Computed values

Crystal & Space group & Case & Method & Remark & ω_max(Γ) [cm^-1] \\
\hline
BiCa4As & I4mm & 2 GPa & r2SCAN & without LO-TO splitting & 240 \\